Calculated properties

Compound, Symmetry, Functional, Calculated band gap [eV]
HfP2S6, Fdd2, DFT-HSE06, 3.35
ordered Hf0.5Zr0.5O2, P2_1/c, DFT-HSE06, 5.41
Ba5Y8Zn4O21 (barium yttrium zinc oxide), I4/m, DFT-HSE06, 4.91
Li7TaO6 (lithium tantalum oxide), R3, DFT-HSE06, 6.12
GaAlAsP, R3m, DFT-HSE06, 2.10
Al2TeS2, I41md, G0W0 with spin-orbit coupling, 4.14
Cd2SnO4 (cadmium tin oxide), Pbam, DFT-HSE06, 2.09
ordered ZnSe0.75S0.25, P-43m, DFT-HSE06, 2.51